Calculated properties

r2SCAN+rVV10 run on (Al2O3)0.439(ZrO2)0.561 glass (remark: a learned potential made the glass) finished: glass-limit thermal conductivity at 300 K from Cahill's formula = 1.2 W/mK, glass-limit thermal conductivity from Cahill's formula for T ≫ Θ_D = 1.5 W/mK, longitudinal speed of sound = 6.73 km/s, transverse sound velocity = 3.61 km/s
r2SCAN+rVV10 run on Si0.91Zr0.09O1.021N0.653 glass (remark: a learned potential made the glass) finished: glass-limit thermal conductivity at 300 K from Cahill's formula = 1.3 W/mK, glass-limit thermal conductivity from Cahill's formula for T ≫ Θ_D = 1.6 W/mK, longitudinal speed of sound = 7.34 km/s, transverse sound velocity = 4.22 km/s
r2SCAN+rVV10 run on As37Te40Se23 glass (at.%) (remark: a learned potential made the glass; its conductivities tend to be high) finished: glass-limit thermal conductivity at 300 K from Cahill's formula = 0.25 W/mK, glass-limit thermal conductivity from Cahill's formula for T ≫ Θ_D = 0.25 W/mK, longitudinal speed of sound = 2.18 km/s, transverse sound velocity = 1.15 km/s
r2SCAN+rVV10 run on Sb52Te48 glass (at.%) (remark: a learned potential made the glass; its conductivities tend to be high) finished: glass-limit thermal conductivity at 300 K from Cahill's formula = 0.25 W/mK, glass-limit thermal conductivity from Cahill's formula for T ≫ Θ_D = 0.25 W/mK, longitudinal speed of sound = 2.30 km/s, transverse sound velocity = 1.23 km/s